Simulation summary

DFT (r2SCAN) predicts that orthorhombic Hf3Ni (Cmcm, No. 63) has a reflectance at 450 nm of 54 %, a reflectance at 550 nm of 52 %, a reflectance at 633 nm of 56 % and a reflectance at 650 nm of 58 %.

DFT (r2SCAN) predicts that Ta14WSn (Cmmm) has a reflectance at 450 nm of 47 %, a reflectance at 550 nm of 50 %, a reflectance at 633 nm of 55 % and a reflectance at 650 nm of 56 %.